{"formula": "Rb₂UO₂Cl₄·2H₂O", "sg": "P-1", "xc": "DFT (r2SCAN)", "C45 [GPa]": -0.3, "C46 [GPa]": -0.2, "C56 [GPa]": -3.1}
{"formula": "BiScTe3", "sg": "R3m", "xc": "r2SCAN+rVV10", "C11 [GPa]": 72.2, "C12 [GPa]": 20.0, "C13 [GPa]": 16.2, "C33 [GPa]": 43.2, "C44 [GPa]": 18.7, "C14 [GPa]": -7.4}
{"formula": "sodium cadmium orthophosphate", "sg": "Pnma", "xc": "DFT (r2SCAN)", "C11 [GPa]": 118, "C12 [GPa]": 71.5, "C13 [GPa]": 63.0, "C22 [GPa]": 145, "C23 [GPa]": 58.6, "C33 [GPa]": 141}
{"formula": "CaTi11O20", "sg": "P-1", "xc": "r2SCAN+U", "C45 [GPa]": 0.0, "C46 [GPa]": 3.8, "C56 [GPa]": 5.0}
{"formula": "Ca₄MgRh", "sg": "C2/c", "xc": "DFT (r2SCAN)", "remark": "elastically unstable", "C46 [GPa]": 0.1}
{"formula": "cobalt(II) pyrophosphate", "sg": "P-1", "xc": "r2SCAN+U", "C24 [GPa]": -2.9, "C25 [GPa]": 14.3, "C26 [GPa]": 23.8, "C34 [GPa]": 21.7, "C35 [GPa]": 18.9, "C36 [GPa]": 10.2}
{"formula": "SmOs₂B₂", "sg": "Fddd", "xc": "DFT (r2SCAN)", "C44 [GPa]": 45.1, "C55 [GPa]": 54.1, "C66 [GPa]": 98.6}
{"formula": "Bi2SiO5", "sg": "C2/c", "xc": "DFT (r2SCAN)", "C44 [GPa]": 31.2, "C55 [GPa]": 46.9, "C66 [GPa]": 29.6, "C15 [GPa]": 7.9, "C25 [GPa]": 21.0, "C35 [GPa]": 10.7}
{"formula": "LiCoPO4", "sg": "Pnma", "xc": "r2SCAN+U", "C44 [GPa]": 46.3, "C55 [GPa]": 55.1, "C66 [GPa]": 54.4}
{"formula": "Ba₃MgSi₂O₈", "sg": "P-3", "xc": "DFT (r2SCAN)", "C11 [GPa]": 190, "C12 [GPa]": 75.0, "C13 [GPa]": 41.1, "C33 [GPa]": 212, "C44 [GPa]": 42.1, "C14 [GPa]": 0.9}
{"formula": "C₂₄H₂₂Cl₂CoN₆O₂", "sg": "P-1", "xc": "r2SCAN+rVV10", "C11 [GPa]": 18.0, "C12 [GPa]": 11.0, "C13 [GPa]": 10.9, "C22 [GPa]": 24.5, "C23 [GPa]": 12.4, "C33 [GPa]": 24.0}
{"formula": "BaGe₆N₈", "sg": "Imm2", "xc": "DFT (r2SCAN)", "C11 [GPa]": 223, "C12 [GPa]": 81.4, "C13 [GPa]": 60.7, "C22 [GPa]": 250, "C23 [GPa]": 65.5, "C33 [GPa]": 293}
{"formula": "CaAuGe", "sg": "Pnma", "xc": "DFT (r2SCAN)", "C44 [GPa]": 54.5, "C55 [GPa]": 38.0, "C66 [GPa]": 33.8}
{"formula": "C₁₂H₂₂BN", "sg": "P2₁", "xc": "r2SCAN+rVV10", "C46 [GPa]": -0.3}
{"formula": "Cs4Ti3S14", "sg": "C2/c", "xc": "r2SCAN+rVV10", "C11 [GPa]": 48.2, "C12 [GPa]": 12.0, "C13 [GPa]": 16.3, "C22 [GPa]": 37.6, "C23 [GPa]": 15.6, "C33 [GPa]": 39.4}
{"formula": "La2Zn4Ga3Al", "sg": "P-4m2", "xc": "DFT (r2SCAN)", "C11 [GPa]": 143, "C12 [GPa]": 31.6, "C13 [GPa]": 62.2, "C33 [GPa]": 122, "C44 [GPa]": 65.8, "C66 [GPa]": 51.7}
{"formula": "SrPt₈P₂", "sg": "C2/m", "xc": "DFT (r2SCAN)", "C44 [GPa]": 71.7, "C55 [GPa]": 70.9, "C66 [GPa]": 52.3, "C15 [GPa]": 1.4, "C25 [GPa]": -10.2, "C35 [GPa]": 23.2}
{"formula": "Y₄NiMn₃O₁₂", "sg": "P-1", "xc": "r2SCAN+U", "C44 [GPa]": 110, "C55 [GPa]": 83.4, "C66 [GPa]": 86.8, "C14 [GPa]": 2.8, "C15 [GPa]": 4.8, "C16 [GPa]": 2.7}
{"formula": "yttrium molybdate", "sg": "C2/c", "xc": "DFT (r2SCAN)", "C44 [GPa]": 30.0, "C55 [GPa]": 33.1, "C66 [GPa]": 42.7, "C15 [GPa]": 0.7, "C25 [GPa]": 2.3, "C35 [GPa]": -9.8}
{"formula": "Ni2PdAs", "sg": "Cmcm", "xc": "DFT (r2SCAN)", "C44 [GPa]": 25.6, "C55 [GPa]": 79.0, "C66 [GPa]": 56.5}
{"formula": "TiV₄Al", "sg": "Cmmm", "xc": "DFT (r2SCAN)", "C11 [GPa]": 245, "C12 [GPa]": 89.1, "C13 [GPa]": 59.7, "C22 [GPa]": 171, "C23 [GPa]": 96.6, "C33 [GPa]": 243}
{"formula": "La2CrPd3As4", "sg": "P-4m2", "xc": "DFT (r2SCAN)", "C11 [GPa]": 150, "C12 [GPa]": 75.2, "C13 [GPa]": 91.6, "C33 [GPa]": 148, "C44 [GPa]": 45.0, "C66 [GPa]": 28.3}
{"formula": "C₁₂H₈MnN₁₀", "sg": "P-1", "xc": "r2SCAN+rVV10", "C45 [GPa]": 3.1, "C46 [GPa]": -2.8, "C56 [GPa]": -1.2}
{"formula": "BaMg₇Al₅", "sg": "Imm2", "xc": "DFT (r2SCAN)", "C11 [GPa]": 94.6, "C12 [GPa]": 28.2, "C13 [GPa]": 25.9, "C22 [GPa]": 97.4, "C23 [GPa]": 17.3, "C33 [GPa]": 103}
{"formula": "SrLu2O4", "sg": "Pnma", "xc": "DFT (r2SCAN)", "C11 [GPa]": 206, "C12 [GPa]": 73.3, "C13 [GPa]": 75.1, "C22 [GPa]": 301, "C23 [GPa]": 90.8, "C33 [GPa]": 252}
{"formula": "La2YInO6", "sg": "P21/c", "xc": "DFT (r2SCAN)", "C11 [GPa]": 243, "C12 [GPa]": 123, "C13 [GPa]": 107, "C22 [GPa]": 252, "C23 [GPa]": 109, "C33 [GPa]": 202}
{"formula": "Ag3NiSb3S8", "sg": "R-3m", "xc": "DFT (r2SCAN)", "C11 [GPa]": 124, "C12 [GPa]": 50.3, "C13 [GPa]": 52.0, "C33 [GPa]": 92.4, "C44 [GPa]": 25.6, "C14 [GPa]": -6.6}
{"formula": "TiRhSi", "sg": "Pnma", "xc": "DFT (r2SCAN)", "C44 [GPa]": 106, "C55 [GPa]": 108, "C66 [GPa]": 118}
{"formula": "CrRh₅Pt₂", "sg": "I4/mmm", "xc": "DFT (r2SCAN)", "C11 [GPa]": 393, "C12 [GPa]": 198, "C13 [GPa]": 178, "C33 [GPa]": 385, "C44 [GPa]": 161, "C66 [GPa]": 190}
{"formula": "dicalcium aluminosilicate", "sg": "P-42₁m", "xc": "DFT (r2SCAN)", "C11 [GPa]": 220, "C12 [GPa]": 92.4, "C13 [GPa]": 58.9, "C33 [GPa]": 172, "C44 [GPa]": 43.0, "C66 [GPa]": 83.6}
{"formula": "MgTi₄N₅", "sg": "Immm", "xc": "DFT (r2SCAN)", "C11 [GPa]": 536, "C12 [GPa]": 133, "C13 [GPa]": 135, "C22 [GPa]": 565, "C23 [GPa]": 131, "C33 [GPa]": 520}
{"formula": "Ni₃Cu₂Al₂", "sg": "C2/m", "xc": "DFT (r2SCAN)", "C11 [GPa]": 275, "C12 [GPa]": 159, "C13 [GPa]": 100, "C22 [GPa]": 220, "C23 [GPa]": 134, "C33 [GPa]": 266}